Computed values

Crystal, Symmetry, Case, Functional, Remark, Incompressibility [GPa], observed
Ga₈GeO₁₆Sn, P1̄, -, MACE-MPA-0+D3(BJ) (machine-learned potential), -, 147, -
BaHfO₂S, P4/mmm, under 3 GPa, DFT-LDA, -, 148, -
HfZr2WC4, Cm, -, PET-OMAD-S (machine-learned potential), -, 251, -
WMoS2Se2, P-6m2, -, GFN1-xTB (tight binding), -, 54, -
rock-salt mercuric sulfide, Fm3̄m, -, DFT (PBEsol), -, 82, HgS (phase not stated): bulk modulus 68.6 GPa
bismuth antimonate, Cmmm, -, PET-MAD-S 1.6 (machine-learned potential), -, 150, -
BaNb₂O₆Sr, Fm3̄m, -, SevenNet-l3i5 (machine-learned potential), -, 169, -
BiFe₂InO₆, R3, -, CHGNet 0.3.0 (machine-learned potential), -, 96, -
CuPd₃, Cmmm, -, EAM (force field), -, 179, -
ordered GaSb₀.₇₅P₀.₂₅, P4̄3m, -, DFT-LDA, -, 62, -
Ba₂CoMnO₆, P4/mmm, -, MACE-MPA-0 (machine-learned potential), -, 82, -
L12 Au₃Ni, -, -, DFT (PBEsol), -, 183, -
BiKO₂, R3̄m, -, r2SCAN meta-GGA, -, 76, -
AlTh₂, I4/mcm, -, DFT (PBEsol), -, 74, -
GeHfO₈SiSn, Imm2, -, SevenNet-l3i5 (machine-learned potential), -, 218, -
Al₃AsP₂, P3m1, -, DFT (PBE), -, 77, -
ordered InSe₀.₇₅S₀.₂₅, P3m1, -, PET-MAD-S 1.6+D3(BJ) (machine-learned potential), -, 30, -
orthorhombic calcium chloride, Pnnm, -, DFT (PBEsol), doubtful: the cell is unstable against strain in DFT, 22, -
Ga₄In₄SSe₇, Pm, -, PET-MAD-S 1.6+D3(BJ) (machine-learned potential), -, 32, -
AgAl₂Ni, P6̄m2, -, PET-OMat-S (machine-learned potential), -, 96, -
WZ gallium(III) arsenide, -, -, GFN1-xTB (tight binding), -, 56, "GaAs (cubic, F-43m): bulk modulus 75 GPa"
Al₂CuNi, Fm3̄m, -, MACE-MPA-0 (machine-learned potential), -, 148, -
Ni₂SiZn, Fm3̄m, cell parameters taken from Ni₂ZnGe, PET-OMat-S (machine-learned potential), -, 124, -
Ag₃CoIn₂O₆, C2/m, -, PET-OMAD-S (machine-learned potential), -, 133, -